1. amorphous 46HfO₂-39.1BaO-14.9La₂O₃ (mol%): r²SCAN+rVV10 (remark: a learned potential made the glass) harmonic heat capacity (100 K) 0.152 J/(g K), harmonic heat capacity (150 K) 0.207 J/(g K), harmonic heat capacity (200 K) 0.246 J/(g K), harmonic heat capacity (250 K) 0.273 J/(g K), harmonic heat capacity (300 K) 0.292 J/(g K), harmonic heat capacity (400 K) 0.315 J/(g K)
2. Co₈₂B₁₈ metallic glass: r²SCAN (remark: a learned potential made the glass) harmonic heat capacity (500 K) 0.469 J/(g K), harmonic heat capacity (600 K) 0.477 J/(g K)
3. Fe₆₈Zr₂₀Co₁₂ metallic glass: r²SCAN (remark: a learned potential made the glass; this method failed its lab check) vibrational thermal conductivity at 300 K 0.80 W/(m K)
4. amorphous Al62Si38 oxynitride with 50% N: r²SCAN+rVV10 (remark: a learned potential made the glass; this method failed its lab check; its conductivities tend to be low) Allen-Feldman thermal conductivity (100 K) 0.524 W/(m K), Allen-Feldman thermal conductivity (150 K) 0.842 W/(m K), Allen-Feldman thermal conductivity (200 K) 1.08 W/(m K), Allen-Feldman thermal conductivity (250 K) 1.27 W/(m K), Allen-Feldman thermal conductivity (400 K) 1.58 W/(m K), Allen-Feldman thermal conductivity (500 K) 1.68 W/(m K)